DFT results

[r2SCAN molecular dynamics] Si(100)-(2×1), with one Br on each dimer atom, one impact of a neutral 25 eV F atom, incident along the normal, on a line that passes 0.93 Å from Br 2.1 Å above the top and 0.70 Å from Si at the top, slab at 0 K (remark: one trajectory, not a mean): largest depth attained by F along the inward normal from the uppermost host atom (negative above it) = 0.15 Å, distance of closest approach between the projectile and any Br atom = 1.27 Å, distance of closest approach between the projectile and any Si atom = 1.12 Å, maximum recoil energy Er,max of Si slab atoms = 14.52 eV, maximum recoil energy Er,max of Br slab atoms = 5.00 eV
[DD-PBE0 on HSE06 geometries] monoclinic zirconium(IV) oxide, F_i-N_O complex, charge -1, spin 1/2, on the O site with 3 Zr at a mean 2.09 Å, about C1 symmetry, nucleus: Zr with 6 O at 2.08 to 2.32 Å, 1 N at 2.12 Å and 1 F at 2.28 Å, 2.12 Å from the atom with the most spin (remark: this charge is never the stable one; the isotropic part lacks core polarization): ⁹¹Zr anisotropic hyperfine coupling constant b (A∥ = a + 2b) = -2.86 MHz
[HSE06 on r2SCAN geometries] amorphous 3:2:1 indium-gallium-zinc oxide, Ga atom (bonded to 5 O at 1.83 to 2.22 Å) (the higher in coupling of 2 such), pristine, quenched model 4 (remark: such values missed their lab check; a learned potential made the glass): ⁷¹Ga quadrupole coupling constant (C_Q) = 24.5 MHz
[r2SCAN on HSE06 geometries] sapphire (aluminum(III) oxide), Mg_Al-C_Al complex, charge +3, spin 3/2, about C1 symmetry, nucleus: O with 3 Al at 1.88 to 2.02 Å, with the most spin (remark: the ground state is unsure; in a test radical the isotropic part was over 25% off the all-electron value): ¹⁷O A_iso = -31.5 MHz, ¹⁷O dipolar hyperfine coupling T (A∥ = a_iso + 2T) = -35.8 MHz
[GGA-PBEsol] α-cristobalite SiO2(101) with 4.9 single silanols per nm², band of the skeletal bend at CH bonded to two C and Ru (mixed with the antisymmetric Ru-C stretch of CH bonded to two C and Ru; the lower in wavenumber of 2 such; 2 modes per cell) at the reacting site before the step O-Ru(C5H5)* + HCOOH → O-Ru(O2CH)* + CpH (earlier: RuCp2 binds at O-H and loses Cp as CpH), 1.6 nm² cell (remark: such values missed their lab check in r2SCAN+rVV10): harmonic band position averaged over modes with intensities as weights = 567 cm-1
[r²SCAN] tetragonal N5Ta4 (I4/m, no. 87), diffusion of interstitial Pt: Bader charge on Pt at the saddle point = -0.14 e, m_Pt at the TS = 0 Bohr magnetons, saddle-point relaxation volume = 21.4 Å3, minimum Pt-N distance at the transition state = 1.93 Å
[r2SCAN on r2SCAN+rVV10 geometries] clean GaAs(110), Cl atom (in Cl3Ti; bonded to Ti; one of 3 alike) of the adsorbed product of the step TiCl4 → TiCl3* + Cl*, adsorbate coverage of 0.74 per nm² (remark: the product may have lower forms): ground-state Bader charge of Cl = -0.56 e, initial-state Cl 2p3/2 CLS range over like atoms (max − min) = 0.32 eV
[r2SCAN+rVV10] F-terminated m-ZrO2(-111) (18.0 F nm⁻²), reaction Zr(CH3)3* + F* + CH4(g) → Zr(CH3)4* + HF(g) at a top Zr atom (originally bonded to 6 F; already out on the surface, 6.4 Å from its lattice site), rebuilt surface geometry, in-plane cell area 1.33 nm² (remark: not checked against measurements; the surface has many rebuilt forms, and lower ones may exist; the surface is metastable, as it has a lower form): reaction energy of the ligand's uptake = 3.27 eV
[r2SCAN on r2SCAN+rVV10 geometries] pristine (101) facet of anatase TiO2, C atom (bonded to H and 3 F) of intact adsorbed CHF3, adsorbate coverage of 0.86 per nm²: ground-state Bader charge of C = 1.79 e, final-state partial charge on C from Bader analysis, including the charge of the core hole = 0.89 e, Bader electron gain ΔN of the adsorbate in response to core ionization (overestimates the transferred charge) = 0.10
[r2SCAN+rVV10] (111)-oriented polar orthorhombic HfO2 (space group Pca2_1) between short-circuited (0001)-oriented ruthenium electrodes, 6 cation planes thick, hcp Ru strained to fit the film, abrupt single-domain model, polarization counted from cubic fluorite, with 1/2 F added for each outermost cation at its top interface, polarized toward the top interface, planes counted from the interface that the polarization points away from (remark: not checked against measurements): average Bader charge of the cations in cation plane 1 = 2.57 e, average Bader charge of the cations in cation plane 2 = 2.66 e, average Bader charge of the cations in cation plane 3 = 2.66 e, average Bader charge of the cations in cation plane 4 = 2.66 e, average Bader charge of the cations in cation plane 5 = 2.66 e, average Bader charge of the cations in cation plane 6 = 2.62 e
[r2SCAN+rVV10//rev-vdW-DF2] reaction PtO(MeCp)* → PtO* + (MeCp)* on Pt(111) (remark: this method puts whole depositions too far uphill; an adsorbate's ring lies on the surface, and has nearly left its metal): reaction energy relative to isolated adsorbed species, without coadsorbate interactions = -0.12 eV
[r2SCAN + transition-state theory with a kT/h prefactor] O-vacancy center near the interface of a nitrided SiO2 gate dielectric on polar-oriented 4H-SiC, 2.3 Å into the amorphous SiO2 from interface 1, the Si face, (0001), of 4H-SiC against nitrided SiO2, total charge 0, reaction: among the atoms of Si-Si + HF, a step that breaks Si-Si and F-H and forms Si-H, Si-H and Si-F (remark: one path at one site in one model; a more direct path may be much lower; not checked against measurements): log10(kf/s⁻¹) with zero-point energy correction at 125 °C = -6.2, log10(kf/s⁻¹) with zero-point energy correction at 400 °C = 1.9, log10 of the backward rate constant in s⁻¹, including ZPE correction, at 125 °C = -4.6, log10 of the backward rate constant in s⁻¹, including ZPE correction, at 400 °C = 2.8
[r2SCAN+rVV10] (001)-oriented polar orthorhombic ZrO2 (space group Pca2_1) between short-circuited (110)-oriented molybdenum electrodes, 8 cation planes thick, bcc Mo strained to fit the film, abrupt single-domain model, polarization counted from cubic fluorite, with 1/2 O added and 1/2 H added for each outermost cation at its top interface, polarized toward the top interface, planes counted from the interface that the polarization points away from (remark: not checked against measurements): out-of-plane polar displacement of cations relative to anions in cation layer 8 = 0.30 Å
[r2SCAN on r2SCAN+rVV10 geometries] fluorinated monoclinic HfO2(-111), with 18.3 F per nm², C atom (bonded to 3 H and Al; one of 2 alike) of intact adsorbed AlMe2(OiPr), coverage 0.76 per nm² (remark: the surface is metastable, as it has a lower form; a bond of the surface opens): ground-state Bader charge of C = -0.74 e, final-state partial charge on C from Bader analysis, including the charge of the core hole = -1.39 e, Bader electron gain ΔN of the adsorbate in response to core ionization (overestimates the transferred charge) = 0.08, initial-state C 1s CLS range over like atoms (max − min) = 0.18 eV
[r²SCAN] hexagonal aluminium nitride (AlN) (P63mc, no. 186), Y substituting for Al at an a-type threading edge dislocation (TED), Burgers vector 1/3⟨11-20⟩, line along [0001], glide plane (1-100), core structure: 4 ring, one defect per 10.0 Å of line: Y nearest-neighbour distance at the dislocation core (q = 0) = 2.32 Å, Löwdin atomic charge of Y at the dislocation core (defect charge state 0) = 1.16 e, distance from the dislocation core center to the most stable site, q = 0 = 0.4 Å, ΔV/V (Voronoi) of its most favorable site in the clean core (q = 0) = 8.5 %
[r2SCAN+rVV10] one Sr atom on free-standing monolayer 1H-WS2 with a vacancy of one W and all its six S neighbours (remark: not checked against measurements; the empty opening is metastable; leaving the opening costs more): activation energy for penetration of the sheet from the site where it lands = 0.97 eV
[LAK on r2SCAN geometries] amorphous 2:1:3 indium-gallium-zinc oxide, Zn atom (bonded to 4 O; 3.14 Å from the defect) at an O vacancy holding one H (charge -1; as H on metal; the missing O was bonded to 2 In and 1 Ga; nearest metals Ga at 2.0 Å, In at 2.4 Å, In at 2.4 Å, Zn at 3.1 Å and Ga at 3.1 Å) (remark: such values missed their lab check; a learned potential made the glass; it may ionize in a larger cell; metals trap two of the electrons, and in HSE06 such forms are almost never as stable as charge +1; includes a lasting rearrangement of the glass): ⁶⁷Zn C_Q = 19.5 MHz
[rev-vdW-DF2] SiH2I2* → SiH2I* + I* on Cl-precovered, Si-terminated tetragonal WSi2(112) (8.0 Cl/nm²), slab cell with a surface area of 1.24 nm² (remark: this method missed its lab check on clean surfaces' barriers; the layer has a lower arrangement that the search missed; the surface itself rearranges; counts from the reactant's rearranged layer; the top may be too high, as its layer is in a higher form than the reactant's; may include a further rebuilding of the surface; no saddle, and the path may rise further): peak energy of the proposed reaction pathway with respect to the gaseous reactant = 2.08 eV
[HSE06 on r2SCAN geometries] Ga2O3 in the amorphous phase, O atom (bonded to 3 Ga; 3.67 Å from the defect) at interstitial H (charge -1; as H on metal; nearest metals Ga at 1.5 Å, Ga at 2.6 Å, Ga at 3.4 Å, Ga at 3.4 Å and Ga at 3.5 Å) (remark: such values missed their lab check; a learned potential made the glass; usually not the lowest form at this charge): C_Q (e²qQ/h) of ¹⁷O = 5.31 MHz
[ωB97X-D3(BJ)] gaseous Sc(tBu)Cl2, name: (tert-butyl)dichloroscandium: zero-point vibrational energy = 3.328 eV
[DD-RSH-CAM] tetragonal ordered Mg0.5Zn0.5Se (P-4m2, no. 115), Al_i defect, chemically ordered alloy: closest aluminum–selenium distance, charge state +3 = 2.37 Å, closest aluminum–selenium distance, charge state +1 = 2.54 Å, closest aluminum–selenium distance, charge state 0 = 2.41 Å, closest aluminum–selenium distance, charge state -1 = 2.44 Å
[r²SCAN] cubic carborundum (SiC) (F-43m, no. 216), Mg_Si at the C core of the 90° Shockley partial dislocation, Burgers vector 1/6⟨112⟩, line along ⟨110⟩, glide plane (111), core structure: glide set, with the double-period reconstruction, one defect per 12.3 Å of line: Mg nearest-neighbour distance at the dislocation core (q = 0) = 2.10 Å, Löwdin atomic charge of Mg at the dislocation core (defect charge state 0) = 1.56 e, Hirshfeld moment on the Mg atom at the dislocation core (q = 0) = 0.01 Bohr magnetons, distance from the dislocation core center to the most stable site, q = 0 = 0.7 Å, ΔV/V (Voronoi) of its most favorable site in the clean core (q = 0) = 5.1 %
[GGA-PBEsol] clean Si0.5Ge0.5(001)(2×1), band of the Si-C stretch of CH3 bonded to Si (mixed with the wag of SiH2 bonded to C and Si; one mode per cell) at the reacting site after the step SiH3CH3(g) → SiH2CH3* + H* (at the two atoms of one dimer (bare Si and bare Si)), 2.5 nm² per periodic cell (remark: not checked against measurements; the product may have lower forms): IR band intensity per simulation cell (electric field along the surface normal) = 9.9 km/mol
[RPBE on rescaled rev-vdW-DF2 geometries] subsurface interstitial P under the Si/Ti-terminated TiSi(210) surface, axes b < c < a, 1.0 P atoms/nm², most stable site up to 2.15 Å deep (remark: the same calculation in rev-vdW-DF2 missed its lab check on pure metals; metastable, as a structure with a displaced host atom lies over 1 eV lower): E_abs(P) vs. PH3(g) − 3/2 H2(g) (exothermic if < 0) = 2.05 eV, energy relative to adsorbed P = 2.74 eV